MnCa₂Br₆ (space group C2/m) was studied in r2SCAN+U+rVV10 shifted to the HSE06 gap, where its refractive index at 589 nm in a direction 29° from the a axis equals 1.84, its RI at 589 nm (41° from the c axis) equals 1.87 and its refractive index along the b axis at 589 nm equals 1.88.
Within r2SCAN, Mg2Co2Ge (space group P4/mbm) is found to have a mean atomic volume of 15.1 Å^3/atom.